Simulation summary

hybrid DFT (HSE06) run on hexagonal lanthanum sesquioxide, silicon–vacancy defect pair (Si_La–V_La), defect charge -1, electron spin 1/2, point symmetry ~C1 (remark: this charge is never the stable one) finished: total lanthanum spin population = -0.02 electrons, total oxygen spin population = 1.02 electrons, total silicon spin population = 0.00 electrons